Simulation summary

compound & system & method & result \\
\hline
Al₀.₇₅Sc₀.₂₅N in the flat-layer P6_3/mmc-type hexagonal structure (planarity imposed), cation sites 6.25% occupied by Hf and 2.08% vacant for charge neutrality & epitaxially strained to the (0001) plane of the wurtzite phase at +1% biaxial strain, single Al₃₂Sc₁₂Hf₃N₄₈ SQS & r2SCAN+rVV10 & ECN of Al 3.8; mean bond length of aluminum atoms 1.890 angstrom; ECN of Sc 4.5; mean bond length of scandium atoms 2.067 angstrom; ECN of Hf 4.6; mean bond length of hafnium atoms 2.049 angstrom \\
rock salt AlN with Ga on 16.7% of the cation sites and Y on 16.7% of the cation sites & stress-free, one quasi-random Al32Ga8Y8N48 cell & r2SCAN+rVV10 & ECN of Al 5.6; mean bond length of aluminum atoms 2.059 angstrom; ECN of Y 5.9; mean bond length of yttrium atoms 2.273 angstrom; ECN of Ga 5.3; mean bond length of gallium atoms 2.095 angstrom \\
Mg/Ti co-substituted AlN in the layered hexagonal phase, kept flat, with cation-site fractions of 8.33% and 8.33%, respectively & epitaxially strained to the (0001) plane of the wurtzite phase at -2% biaxial strain, single Al₄₀Mg₄Ti₄N₄₈ SQS & r2SCAN+rVV10 & ECN of Al 3.3; mean bond length of aluminum atoms 1.787 angstrom; ECN of Mg 3.6; mean bond length of magnesium atoms 1.913 angstrom; ECN of Ti 3.7; mean bond length of titanium atoms 1.858 angstrom \\